Compound, Space group, System, Functional, Result
TaNbN₂, "P6̄m2, hexagonal", -, GGA-PBEsol, lowest optical phonon at the zone centre (negative if imaginary) 151.4 cm⁻¹
RuAl3, R-3m, -, LAK, density of states within about 0.2 eV of the Fermi level 0.393 states/eV per atom; mean Fermi velocity 8.564 10⁵ m/s
rhombohedral barium metatitanate, "R3m, rhombohedral", (0001) in-plane biaxial strain of -2.4%, GGA-PBE, lowest optical phonon at the zone centre (negative if imaginary) 154.2 cm⁻¹
Sr2PbNbO6, P4/mmm, -, GGA-PBE, density of states within about 0.2 eV of the Fermi level 0.086 states/eV per atom